{"compound": "VSnPtSe6", "space_group": "Cm", "system": "atomically thin sheet, 2 layers", "method": "HSEsol", "remark": "doubtful: the run may have ended in a false, metastable or unconverged electronic or spin state", "net moment [μB/atom]": 0.11}